First-principles data

r²SCAN molecular dynamics predicts that the recoil ejection of SiH2 from the surface of Si(110), with one H on each top Si atom, then modified (added H: 1.6 per nm²) (kick along the outward normal to the group SiH2 as a whole, which has 2 Si-Si bonds to the surface and whose Si lies 1.30 Å below the highest atom, 1.25 nm² cell at 0 K, one trajectory after a recoil of 6.839 eV) has a restoring force on SiH<sub>2</sub> at 8.22 fs of 2.79 eV/Å, a restoring force on SiH<sub>2</sub> at 17.37 fs of 3.63 eV/Å, a restoring force on SiH<sub>2</sub> at 28.11 fs of 3.45 eV/Å, a restoring force on SiH<sub>2</sub> at 42.12 fs of 2.10 eV/Å and a restoring force on SiH<sub>2</sub> at 65.56 fs of 0.40 eV/Å.